Calculated properties

formula; symmetry; case; functional; remark; result
B2AsSb; Aem2; -; r2SCAN; -; energy of formation 0.1 eV/atom
BaVNiP2; I-4m2; -2% (001) biaxial strain; PBEsol; -; "density of states within about 0.2 eV of the Fermi level 0.538 states/eV per atom; spin polarisation near the Fermi level 47.96 %; largest spin moment on one atom 0.898 μB; magnetocrystalline anisotropy (positive for an easy axis) -0.004 meV/atom; magnetocrystalline anisotropy per volume (positive for an easy axis) -0.035 MJ/m³; orbital moment of the most magnetic element -0.003 μB"
Hf4InAl; Cmmm; constrained to the Hf4InSn lattice; GAM; -; theoretical band gap 0.0 eV
FeIrPdGa; F-43m; -; TM; -; volume 14 Å³/atom
CdMg7S6Se2; P3m1; -; PBEsol; without LO-TO splitting; top optical phonon 400 cm-1
Y2NOCl; P3m1; -; PBEsol; -; lowest optical phonon at the zone centre (negative if imaginary) 116.1 cm⁻¹
BaCu2TiS4; I222; under 3 GPa pressure; mBJ; -; theoretical band gap 0.6 eV
PbIn2Te4; I422; -; PBEsol; -; mean electron mass 0.13 m_e
chalcopyrite CuBSe2; I-42d; +0.5% biaxial strain in the (100) plane; PBEsol; -; volume 17 Å³/atom
MgCu4P2; R-3m; under uniaxial strain of +2% in the [11-20] direction, other dimensions fixed; PBEsol; -; theoretical band gap 0.0 eV
SrZrO3; Cmcm; +3.6% shear strain between [100] and [001]; PET-OMAD-S (machine-learned potential); -; "energy relative to the unstrained cell 4.433 meV/atom; shear stress 2.880 GPa"
MAX-phase Nb2GaC; -; +0.5% [0001] uniaxial strain; r2SCAN+SOC; -; volume 14 Å³/atom
MnIr2Ge; Fm-3m; -; r2SCAN; -; volume 14 Å³/atom
C6F4Cl2; P2_1/c; -; r2SCAN+D3(BJ); -; volume 15 Å³/atom
CeRu2Sb2; I4/mmm; -; PET-OMat-S (machine-learned potential); -; volume 22 Å³/atom
Fr3RbAu4; Pmmm; -; PET-MAD-S 1.6 (machine-learned potential); -; volume 40 Å³/atom